DFT results

GGA-PBEsol predicts that Cu₄AlGa₃Te₈ (space group P1) (remark: doubtful: the gap is so narrow that the bands may be inverted) has a directional harmonic mean hole mass ⟨1/mh*⟩⁻¹ of 0.167 m_e.
PET-OMat-S (machine-learned potential) gives Pb₆Zn₄Se₂TeS₇ (space group Pm) a lowest optical-branch frequency at the BZ center (negative for an imaginary mode) of 20.17 1/cm.
r²SCAN gives Cu₂CrGaO₄ (space group P-3m1) (UUD spin structure) a largest local spin magnetic moment μ_spin of 2.858 μ_B and a magnetic energy difference ΔE vs. the FM-start calculation of -12.38 meV per Cr atom.
GAM predicts that CdRhF₆ (space group P-31c) has a net magnetic moment μ of 0.12 μB/atom.